Simulation summary

| crystal | symmetry | system | method | remark | result |
|---|---|---|---|---|---|
| C5 Ge1 Si6 | Cm | -1.6% uniaxial deformation along [001] | PBEsol | - | average volume per atom 11.6 Å3/atom |
| C2 In1 V1 | P3m1 | +1% uniaxial deformation along [0001] | PET-MAD-S 1.6 (machine-learned potential) | - | strain energy per atom 0.673 meV/atom; applied uniaxial stress (σ > 0 for tension) 1.626 GPa |
| Ba2 Nb1 O6 Ru1 | P4/mmm | (110)-plane biaxial strain: +1.5% | SevenNet-l3i5 (machine-learned potential) | - | average volume per atom 14.1 Å3/atom |
| ordered Zr0.25Ti1.75N | Cm | (001)-plane biaxial strain: +1% | PW91 | - | average volume per atom 13.1 Å3/atom |
| As2 Ge1 O1 Si1 | Cc | - | PBEsol | - | average volume per atom 20.4 Å3/atom |
| ordered Cd0.5Zn0.5Sc2O4 | F-43m | - | MACE-MPA-0+D3(BJ) (machine-learned potential) | - | longitudinal acoustic velocity (polycrystalline average) 7.141 km/s; polycrystalline transverse sound velocity 3.581 km/s; Debye temperature (elastic) 515.1 K |
| ordered Cd0.5Zn0.5In2O4 | F-43m | pressure: 20 GPa | PBEsol | - | average volume per atom 11.9 Å3/atom |
| caesium dichloroiodide | R-3m | shear strain of +1.5% between the [0001] and [1-100] directions | PBE+D3 | - | strain energy per atom 0.165 meV/atom; shear component of the stress tensor 0.092 GPa |
| F5 O7 V6 | Amm2 | ordered, space group Amm2, 60% unlike pairs | PBEsol | - | average volume per atom 10.5 Å3/atom |
| ordered Mg0.5Zn0.5O | P3m1 | ordered, space group P3m1, 33% unlike pairs | PBEsol | - | average volume per atom 11.9 Å3/atom |
| hcp cadmium metal | P6_3/mmc | - | r²SCAN | - | density of states within about 0.2 eV of the Fermi energy 0.200 states/eV per atom; avg. Fermi velocity v_F 15.14 10⁵ m/s |
| Cu1 Ga1 O6 Zn4 | P2/m | - | SevenNet-l3i5 (machine-learned potential) | - | softest optical mode frequency at q = 0 (negative if unstable) -123.8 cm-1 |
| titanium orthosilicate | I4_1md | - | PBEsol | - | density 4.259 g cm⁻³; nearest-neighbor distance averaged over all atoms 1.792 Å; lattice parameter along the a axis 6.179 Å; lattice parameter c 5.717 Å; mean distance d_avg of the 6 nearest atoms from the Ti site 1.940 Å |
| caesium calcium bromide | P6_3/mmc | - | HSE06@PBE | - | theoretical band-gap energy 5.64 eV |
| ordered MoS0.75Se0.75Te0.5 | Pm | -3% (001) biaxial strain, out-of-plane dimension fixed | PBE+D3(BJ) | - | nearest-neighbor distance averaged over all atoms 2.466 Å; distance from tellurium to the closest atom in its first coordination shell 2.689 Å; longest Te–X distance (X = first-shell neighbor) 2.699 Å |
| ZnGeN2 | R-3m | +1.5% biaxial strain in the (10-10) plane | PBEsol | - | lattice parameter along the a axis 2.950 Å; lattice parameter c 15.30 Å; density 7.095 g cm⁻³; nearest-neighbor distance averaged over all atoms 2.064 Å; distance from nitrogen to the closest atom in its first coordination shell 2.025 Å; longest N–X distance (X = first-shell neighbor) 2.265 Å |
| defect chalcopyrite HgAl2Te4 | - | pressure: 2 GPa | PBEsol | - | theoretical band-gap energy 0.97 eV |
| Hg5Se2Te3 | I-4m2 | - | PBE0 | - | theoretical E_g (direct) 0.436 eV |
| ordered Mo0.5W0.5S2 | - | freestanding sheet, biaxial strain ε_∥ = +6% | PBE | - | electron affinity (EA) 5.05 eV |
| In1 Sb1 Se2 Te1 | R3m | - | PBE+D3(BJ) | - | average volume per atom 27.5 Å3/atom |
| Cr1 Li2 O4 V1 | C2/c | - | PBE+U | - | average volume per atom 9.4 Å3/atom |
| ordered Sn0.3125Ge0.6875 | Pm | +1.6% (001) biaxial strain, out-of-plane dimension fixed | r²SCAN | - | strain energy per atom 5.531 meV/atom; average in-plane normal stress (+ tensile, − compressive) 2.186 GPa |
| As1 Br1 Na4 | I4/mmm | - | LDA | without LO-TO splitting | highest-frequency Γ mode without LO–TO splitting 217 cm-1 |
| Ca3 I3 P1 | Pm-3m | - | PBE | - | stiffness matrix element C44 14.76 GPa; polycrystalline Poisson's ratio ν (Hill average) 0.240; longitudinal acoustic velocity (polycrystalline average) 3.945 km/s; polycrystalline transverse sound velocity 2.308 km/s; Debye temperature (elastic) 234.9 K |